Pd$_{3}$Pt$_{4}$Mn (I4/mmm), neutral manganese vacancy (V$_{Mn}$), 32-atom simulation cell
functional: HSE06
electronic density of states near the Fermi level (within about 0.4 eV): 0.593 states/eV per atom
spin polarization around the Fermi energy: -28.37 %
total magnetic moment per cell: 24.35 μ_B
largest on-site spin moment: 4.372 μ_B

La4Ga3Sn (Pmm2)
functional: PBEsol
electronic density of states near the Fermi level (within about 0.4 eV): 1.005 states/eV per atom